First-principles data

crystal; system; functional; remark; lg(r_net / s⁻¹) per site, competing pathways excluded, T = 250 °C; lg(r_net / s⁻¹) per site, competing pathways excluded, T = 400 °C; lg(r_net / s⁻¹) per site, competing pathways excluded, T = 550 °C
clean Mo(110); "reaction MoCl5 → MoCl4* + Cl* at a full inhibitor layer of CF3COOH (bound by CF3COOH → C2OF3* + O* + ½ H2; 3.9 per nm²), less one molecule per cell,, surface cell area 1.54 nm², p = 10 Pa"; transition-state theory on rev-vdW-DF2//r2SCAN+rVV10; "not checked against measurements; from a constrained structure, not a true saddle; the inhibitors move aside, over an unknown barrier; the product can fall back, so it assumes a further step that takes 1 s; with estimated vibrations"; -1.6; -2.9; -5.0
amorphous SiO2 with 4.1 OH/nm²; "reaction O-H* + MoCl5 → O-MoCl4* + HCl at a full inhibitor layer of trimethoxy(propyl)silane (bound by Si(nPr)(OMe)3 + H* → SiC5H13O2* + CH4O; 2.8 per nm²), less one molecule per cell,, surface cell area 1.45 nm², p = 10 Pa"; transition-state theory on HSE06-D3(BJ)//r2SCAN+rVV10; "not checked against measurements; one patch of a glass that a learned potential made; the slab has a lower form; with estimated vibrations"; 0.4; 0.1; -0.1